Simulation summary

1. Hg3Zn2Te5(11-20) surface (R3m), thickness t = 6.7 Å: HISS computed Eg 2.01 eV